Simulation summary

At the r²SCAN level, NaCaAt3 (No. 161) shows a theoretical density of 5.37 g cm⁻³ and a formation energy with respect to competing phases of 38 meV/atom.

According to r²SCAN, PbThTeO6 (No. 19) (temperature: 300) has a largest eigenvalue of κ_lat (r2SCAN, phonon BTE, T = 300 K) of 2.01 W/(m K), a mean κ_lat at 300 K with no phonon–isotope scattering (r2SCAN phonon BTE) of 1.93 W/(m K), a relative weight of four-phonon processes in the scattering of heat-conducting phonons at 300 K (r2SCAN Boltzmann transport) of 4.9 %, a r2SCAN BTE mean free path Λ50 at 50% thermal conductivity accumulation at 300 K of 39.9 nm, an a-axis lattice thermal conductivity at 300 K (r2SCAN, phonon BTE) of 1.98 W/(m K) and a phonon thermal conductivity along b at 300 K from r²SCAN Boltzmann transport calculations of 2.01 W/(m K).

According to r2SCAN+rVV10, Cs2W3Mo3Te3Se3 (No. 174) (temperature: 300) has a lattice contribution to the c-axis thermal conductivity at 300 K from Boltzmann transport theory at the r2SCAN level of 5.06 W/(m K).

According to r²SCAN, Sc2TiN2 (No. 164) has a phonon-limited resistivity at 300 K along the most conductive direction (r2SCAN) of 18.70 uOhm cm, a ratio of the largest to the smallest principal resistivity calculated with r2SCAN of 6.67, a phonon-limited electrical resistivity at 77 K from the Ziman formula of 1.67 uOhm cm, a r2SCAN phonon-limited TCR at 300 K of 0.454 % per K, a τ_Drude (300 K, r2SCAN) of 20.3 fs and a r2SCAN plasma frequency of 3.04 eV.